According to r²SCAN+rVV10, Ta6Ni2C3S6 (space group R-3m) has a formation energy per atom of -0.92 eV/atom.